Calculated properties

Q³ α-cristobalite SiO2(101) surface (4.9 SiOH nm⁻²), band of the antisymmetric C-H stretch of CH3 bonded to Si (4 modes per cell) at the reacting site after the step O-H* + SiMe3(NEt2) → O-SiMe2(NEt2)* + CH4, cell covering 1.6 square nanometres by r²SCAN+rVV10 (remark: the product may have lower forms) => avg. bond length (stretching bonds) 1.094 Å, longitudinal interatomic force constant (Cartesian IFC) of the bond 30.2 eV/Å²